First-principles data

We ran transition-state theory on ωB97M-V//r²SCAN+rVV10 on the reaction O-H* + Hf(NMe2)4 → O-Hf(NMe2)3* + HNMe2 (Hf(NMe2)4 = tetrakis(dimethylamido)hafnium) at a full inhibitor layer of pyrrole (bound by pyrrole + OH* → C4H4N* + H2O; 3.3 per nm²), less one molecule per cell, on amorphous HfO₂ film surface with an areal OH density of 6.7/nm² (1.19 nm² supercell, gas pressure 10 Pa) (remark: not checked against measurements; from a constrained structure, not a true saddle; one patch of a glass that a learned potential made; the top may be a constrained point on the way into the layer; with estimated vibrations) and found that its Arrhenius activation energy Ea with the adsorbed state as initial state, T = 250 °C is 0.26 eV, its decadic logarithm of the rate coefficient in s⁻¹ for reaction out of the adsorbed state at 250 °C is 5.0, its log10 of the reverse rate constant in s⁻¹ at 250 °C is -2.2 and its log10 of the reactive sticking probability at 250 °C is -2.0. We ran transition-state theory on ωB97M-V//r²SCAN+rVV10 on the reaction SiHCl3 → SiCl3* + H* on dried non-crystalline SiO₂ featuring exposed, strained Si sites and free OH groups at an areal density of 1.4 nm⁻² (1.45 nm² supercell, gas pressure 10 Pa) (remark: r2SCAN+rVV10 missed its lab check on sticking probabilities; one patch of a glass that a learned potential made; the slab has a lower form) and found that its Arrhenius activation energy Ea with the adsorbed state as initial state, T = 250 °C is 0.77 eV, its decadic logarithm of the rate coefficient in s⁻¹ for reaction out of the adsorbed state at 250 °C is 4.2, its log10 of the reverse rate constant in s⁻¹ at 250 °C is -4.4 and its log10 of the forward turnover frequency in s⁻¹ at 250 °C, neglecting the reverse reaction is -2.5. When the reaction Hf(NMe2)4 → C8H23HfN4* + H* (by C-H scission; Hf(NMe2)4 = tetrakis(dimethylamido)hafnium) at a full inhibitor layer of (dimethylamino)trimethylsilane (bound by SiMe3(NMe2) → SiC5H14N* + ½ H2; 2.0 per nm²) on clean (110) facet of Mo (1.54 nm² supercell, gas pressure 10 Pa) is calculated with transition-state theory on r²SCAN+rVV10 (remark: not checked against measurements; an unconfirmed saddle; the inhibitors move aside, over an unknown barrier; with estimated vibrations), the Arrhenius activation energy Ea with the adsorbed state as initial state, T = 250 °C is 0.85 eV, the log10(A / s⁻¹) for the reaction from the adsorbed state at 250 °C is 9.1, the decadic logarithm of the rate coefficient in s⁻¹ for reaction out of the adsorbed state at 250 °C is 0.9, the log10 of the reverse rate constant in s⁻¹ at 250 °C is 9.4 and the log10 of the reactive sticking probability at 250 °C is -13.2. We ran transition-state theory on optB88-vdW//r²SCAN+rVV10 on the reaction MoO2Br2 → MoO2Br* + Br* on clean (111) facet of Pt (1.07 nm² supercell, gas pressure 10 Pa) (remark: r2SCAN+rVV10 missed its lab check on sticking probabilities; its electronic state is in doubt; the adsorbed molecule has a nearly broken bond) and found that its Arrhenius activation energy Ea with the adsorbed state as initial state, T = 250 °C is 0.79 eV, its decadic logarithm of the rate coefficient in s⁻¹ for reaction out of the adsorbed state at 250 °C is 5.2 and its log10 of the forward turnover frequency in s⁻¹ at 250 °C, neglecting the reverse reaction is 4.1.